formula  space group  case  theory  remark  result
slab of Si(001) with an otherwise unterminated 2×1 surface  -  band of the Si-H stretch of SiH bonded to three Si (2 modes per cell) at the reacting site before the step H* + H* → H2(g) (at the two atoms of one dimer (Si-H and Si-H)), 2.4 nm² supercell  GGA-PBEsol  -  mean harmonic wavenumber weighted by IR intensity 2098 1/cm
α-cristobalite SiO2(101) with 4.9 single silanols per nm²  -  band of the antisymmetric deformation of CH3 bonded to Si (2 modes per cell) at the reacting site after the step O-H* + SiMe2(NMe2)2 → O-SiMe(NMe2)2* + CH4, 1.6 nm² cell  GGA-PBEsol  such values missed their lab check in r2SCAN+rVV10; the product may have lower forms  mean harmonic wavenumber weighted by IR intensity 1380 1/cm
monoclinic HfO2  P21/c  C on O's site next to C on O's site, charge +1, at a 3-fold site of O, C1 symmetry, local vibrational mode: the only one, mainly a stretch of C-C  PBEsol at r²SCAN's lattice  its lab check passed, but had no case like this  harm. freq. 1606 1/cm
α-Al2O3  R-3c  N on O's site next to N on O's site, charge +2, C1 symmetry, local vibrational mode: the only one, mainly a stretch of N-N  RPBE at r²SCAN's lattice  its lab check passed, but had no case like this  harm. freq. 1311 1/cm
β-Si3N4(0001) with 6.0 NH2/nm² and 6.0 NH/nm²  -  band of the antisymmetric C-H stretch of CH3 bonded to Si (4 modes per cell) at the reacting site after the step N-H* + SiMe3Cl → N-SiMe2Cl* + CH4, 1.5 nm² supercell  HSE06-D3(BJ)  such values missed their lab check in r2SCAN+rVV10; the product may have lower forms  mean harmonic wavenumber weighted by IR intensity 3136 1/cm
4H-silicon carbide  P63mc  complex formed by a native C interstitial and the H interstitial, 4H polytype, charge +1, Cs symmetry, local vibrational mode: the 2nd highest of 6, mainly a stretch of C-C  RPBE at r²SCAN's lattice  -  harm. freq. 1526 1/cm